Q: What does Meep, on r²SCAN give for ReTa2B2 (space group P4/mbm)?
A: The contrast for dense lines and spaces on the mask is 94.8 % and the mask-induced best-focus difference between two pitches is 6.2 nm.

Q: What does DFT-PBEsol give for RhSm2Ca5 (space group R-3m)?
A: The modulus of rigidity (G) is 9 GPa and the E-modulus is 23 GPa.